First-principles data

Crystal, Space group, System, Method, r²SCAN BTE mode-averaged phonon linewidth normalized by frequency at 300 K with mass substitution on one element [%], off-diagonal share of the phonon thermal conductivity at 300 K from r2SCAN Boltzmann transport with one atomic species assigned a different mass [%], Four-phonon scattering fraction for heat-carrying modes at 300 K from the Boltzmann transport equation with r2SCAN and an altered atomic mass for one element [%], "Mean free path above which phonons carry half of the heat at 300 K (Boltzmann transport equation, r²SCAN, altered mass for one element) [nm]"
BaW2O6, "Cmcm, no. 63", "temperature: 300, mass of: Ba, mass: 1.0", "Boltzmann equation in r²SCAN, with Ba's mass set to 1", 0.94, 1.22, 3.6, 54.2
SrW4O12, "Im-3m, no. 229", "temperature: 300, grain: 20, mass of: Sr, mass: 300.0", "Boltzmann equation in r²SCAN+rVV10, with Sr's mass set to 300", 1.37, 5.31, 7.8, 22.3
Ca2Mn3O8, C2/m, "temperature: 300, mass of: Ca, mass: 160.0", "Boltzmann equation in r²SCAN, with Ca's mass set to 160", 0.98, 2.21, 2.8, 80.9
Pr3GaSe2, Immm, "temperature: 300, mass of: Ga, mass: 204.0", "Boltzmann equation in r²SCAN, with Ga's mass set to 204", 0.54, 0.58, 9.5, 58.6
In4BiP3, "Amm2, no. 38", "temperature: 300, mass of: Bi, mass: 74.9", "Boltzmann equation in r²SCAN+rVV10, with Bi's mass set to 74.9", 0.72, 0.49, 29.3, 59.4
V8O, "P42/mnm, no. 136", "temperature: 300, mass of: O, mass: 200.0", "Boltzmann equation in r²SCAN, with O's mass set to 200", 0.43, 1.60, 4.1, 34.0
CrAsSe3, "C2/m, no. 12", "temperature: 300, mass of: As, mass: 31.0", "Boltzmann equation in r²SCAN+rVV10, with As's mass set to 31", 1.11, 2.36, 4.2, 63.7
LiCrBr4, P2/c, "temperature: 300, mass of: Li, mass: 52.0", "Boltzmann equation in r²SCAN+rVV10, with Li's mass set to 52", 2.63, 8.39, 11.3, 18.1